{"formula": "L10 AgPd", "xc": "DFT-r2SCAN", "remark": "doubtful: it includes the strain energy of another functional's geometry", "mixing energy relative to Ag and Pd in the Fm-3m structure [meV/atom]": -63.48}